Computed values

Hf2Mn2Si2C (C2/m, No. 12) by DFT-r2SCAN → unsigned quadrupole coupling constant (QCC) of Mn 28.5 MHz, highest NQR transition frequency for Mn 7.82 MHz, EFG tensor eigenvalue Vzz for Si 2.83 ×10²¹ V/m², η of the EFG at Si 0.41, EFG tensor eigenvalue Vzz for C -2.44 ×10²¹ V/m², η of the EFG at C 0.32
Y4IrIn (F-43m) by DFT-r2SCAN → fractional change in magnetic moment per fractional change in volume 7.75, modulus of hydrostatic compression 68.1 GPa